Simulation summary

Crystal & Case & Theory & Remark & Result \\
\hline
a-InGaZnO (In:Ga:Zn = 10:1:1) & O atom (bonded to 4 In; 3.13 Å from the defect) at an O vacancy (charge 0; the missing O was bonded to 4 In; nearest metals In at 1.9 Å, In at 2.1 Å, In at 2.3 Å, In at 2.3 Å and In at 3.4 Å) & r²SCAN & not checked against measurements; a learned potential made the glass; with the core hole its sign may differ & initial-state O 1s core-level binding energy shift relative to the O average in the defect-free film 0.46 eV; initial-state ΔBE(O 1s) vs. the same atom without the defect 0.07 eV \\
gas-phase reaction HfCp2Br2 → HfCp2Br + Br & - & PBE0-D3(BJ) & not checked against measurements & bond dissociation enthalpy at 298 K 377.3 kJ/mol; ΔrS(298 K, 1 bar) 145 J/(mol K) \\